First-principles data

K₂SnHfTe₂Se₂ [P2/m, no. 10]
functional: DFT (r2SCAN)
formation enthalpy: -1.09 eV per atom

Be₂Ge₂P₃Sb [C2, no. 5]
functional: DFT-PBEsol
formation enthalpy: -0.16 eV per atom

Al2ZnGeN4 [I-4]
functional: PET-OMAD-S (machine-learned potential)
formation enthalpy: -0.90 eV per atom

YSc3O6 [R-3]
functional: DFT (r2SCAN)
formation enthalpy: -3.76 eV per atom

Cd₂InBiO₆ [R3, no. 146]
functional: vdW-DF-cx
formation enthalpy: -1.23 eV per atom

CuAuMnGeSe₄ [I-4, no. 82]
functional: SCAN
remark: doubtful: it includes the strain energy of another functional's geometry
formation enthalpy: -0.32 eV per atom

SrCaZn₂Te₂O₁₀ [C2, no. 5]
functional: DFT-PBEsol
formation enthalpy: -1.78 eV per atom

LaGaSi [Pmmm, no. 47]
functional: MACE-MPA-0 (machine-learned potential)
formation enthalpy: -0.72 eV per atom

Gd₂O₃ [R-3c, no. 167]
functional: MACE-MPA-0 (machine-learned potential)
formation enthalpy: -3.59 eV per atom
experimental value: Gd2O3 (Ia-3): formation enthalpy -434 kcal/mol (298 K)

Ga2AlP3 [Cmc21]
functional: DFT (r2SCAN)
formation enthalpy: -0.59 eV per atom

RbAlO₂ [I-42d, no. 122]
functional: MACE-MPA-0 (machine-learned potential)
formation enthalpy: -2.67 eV per atom

TiNbGaAl [Pmmm, no. 47]
functional: vdW-DF3-opt2
formation enthalpy: -0.39 eV per atom

Fe₂Ni₃Ag [P4/mmm, no. 123]
functional: DFT-PBEsol
formation enthalpy: 0.07 eV per atom

NaZnAs [P-6m2, no. 187]
functional: DFT-PBEsol
formation enthalpy: -0.34 eV per atom

V5Au [Cmmm]
functional: hybrid DFT (HSE06)
formation enthalpy: -0.06 eV per atom

GaAlBAs₃ [P3m1, no. 156]
functional: WC
formation enthalpy: -0.06 eV per atom

Fr₂Na₃I₂Cl₃ [Cm, no. 8]
functional: optB86b-vdW
remark: doubtful: it includes the strain energy of another functional's geometry
formation enthalpy: -1.84 eV per atom

Ru₂RhAl [P2/m, no. 10]
functional: DFT (r2SCAN)
formation enthalpy: -0.24 eV per atom

ordered YGa₁.₅Al₁.₅ [Pmmm, no. 47]
functional: r2SCAN+SOC
formation enthalpy: -0.49 eV per atom

Cd₂HgZnS₄ [Pmm2, no. 25]
functional: PBEsol+D3(BJ)
formation enthalpy: -0.63 eV per atom

Zr₄TiAg [P4/mmm, no. 123]
functional: optB88-vdW
formation enthalpy: -0.02 eV per atom

TiRuSi [P-62m, no. 189]
functional: hybrid DFT (HSE06)
remark: doubtful: it includes the strain energy of another functional's geometry
formation enthalpy: -0.99 eV per atom

Mo₃S₃Se₂Te [P3m1, no. 156]
functional: rVV10
formation enthalpy: -0.68 eV per atom

LiLuNiSn [F-43m, no. 216]
functional: DFT (LDA)
formation enthalpy: -0.66 eV per atom